First-principles data

## (0001)-oriented β-Si3N4 with 6.0 NH2 and 6.0 NH surface species per nm², band of the symmetric N-H stretch of weakly hydrogen-bonded NH2 bonded to Si (one mode per cell) at the reacting site before the step N-H* + SiH2I2 → N-SiH2I* + HI, computational cell 1.5 nm² in area
PBEsol results
remark: not checked against measurements
IR band intensity per simulation cell (electric field along the surface normal): 2.6 km/mol

## low-cristobalite SiO2(101) (single-silanol coverage: 4.9 nm⁻²), band of the bend of CH bonded to two C and Ru (mixed with the C-C stretch of CH bonded to two C and Ru; the 4th highest in wavenumber of 5 such; 2 modes per cell) at the reacting site after the step O-H* + Ru(EtCp)(dmpd) → O-Ru(EtCp)* + Hdmpd (dmpd = 2,4-dimethylpentadienyl), computational cell 1.6 nm² in area
PBEsol results
remark: not checked against measurements; the product may have lower forms
IR band intensity per simulation cell (electric field along the surface normal): 68 km/mol

## hydroxylated monoclinic HfO2(-111), with 2.3 terminal OH and 2.3 bridging OH per nm², band of the O-H stretch of hydrogen-bonded OH bonded to two Hf (2 modes per cell) at the reacting site before the step O-H* + HfCl4 → O-HfCl3* + HCl, 1.3 nm² cell
r²SCAN+rVV10 results
remark: not checked against measurements
IR band intensity per simulation cell (electric field along the surface normal): 75 km/mol

## H/Si(100)-(2×1) at 1 ML coverage (one H on each dimerized Si), band of the bend of CH bonded to two C and Ru (the 5th highest in wavenumber of 6 such; 2 modes per cell) at the reacting site after the step Si-H* + RuCp2 → Si-Ru(C5H5)* + CpH, computational cell 1.2 nm² in area
PBEsol results
remark: not checked against measurements; the product may have lower forms
IR band intensity per simulation cell (electric field along the surface normal): 0.1 km/mol

## H-covered Ge(001)-2×1, band of the scissor of GeH2 bonded to two Ge (2 modes per cell) at the reacting site before the step H* + H* → H2(g) (with both atoms from the first of two neighbouring top atoms that aren't dimerised (GeH-H and GeH-H); each site atom also has an outer H), 2.6 nm² cell
rev-vdW-DF2 results
remark: not checked against measurements
IR band intensity per simulation cell (electric field along the surface normal): 20 km/mol

## hydroxylated α-Al2O3(0001) (15.3 bridging OH/nm²), band of the antisymmetric Mo-F stretch of F bonded to Mo (4 modes per cell) at the reacting site before the step O-MoF5* + H2O → O-MoF4(OH)* + HF (earlier: MoF6 binds at O-H and loses F as HF), computational cell 1.4 nm² in area
PBEsol results
remark: not checked against measurements; less sure, as it couples to atoms that were held; rough, from few k-points
sum of the two in-plane components of the infrared intensity per cell: 580 km/mol

## AlN(10-10) surface with each top-layer Al capped by one NH2 and each top-layer N by one H, band of the antisymmetric N-C stretch of CH3 bonded to N (mixed with the skeletal bend at Hf bonded to five N; 2 modes per cell) at the reacting site after the step N-H* + Hf(NMe2)4 → N-Hf(NMe2)3* + HNMe2, computational cell 0.9 nm² in area
r²SCAN+rVV10 results
remark: not checked against measurements; noisy force constants; the product may have lower forms
IR band intensity per simulation cell (electric field along the surface normal): 17 km/mol

## (0001) face of 4H-SiC with each surface silicon capped by a single OH group, band of the Si-O stretch of OH bonded to Si (mixed with the motion of the slab's own bonds; 2 modes per cell) at the reacting site before the step O-H* + SiMe3(NMe2) → O-SiMe3* + HNMe2, computational cell 1.0 nm² in area
r²SCAN+rVV10 results
remark: not checked against measurements; an idealized termination
IR band intensity per simulation cell (electric field along the surface normal): 71 km/mol

## hydroxylated bixbyite In2O3(111), with 3.4 bridging OH per nm², band of the rock of CH3 bonded to Si (mixed with the antisymmetric Si-C stretch of CH3 bonded to Si; the 3rd highest in wavenumber of 3 such; 3 modes per cell) at the reacting site after the step O-H* + SiMe3(NMe2) → O-SiMe3* + HNMe2, 1.8 nm² cell
PBEsol results
remark: not checked against measurements; the product may have lower forms
IR band intensity per simulation cell (electric field along the surface normal): 0.2 km/mol

## bare Mo(110), band of the rock of CH3 bonded to C (mixed with the C-C stretch of CH3 bonded to C; the lower in wavenumber of 2 such; one mode per cell) at the reacting site after the step EtSH → SEt* + H* (EtSH dissociates at a bond to H), 1.1 nm² cell
PBEsol results
remark: not checked against measurements; the product may have lower forms
IR band intensity per simulation cell (electric field along the surface normal): 7.2 km/mol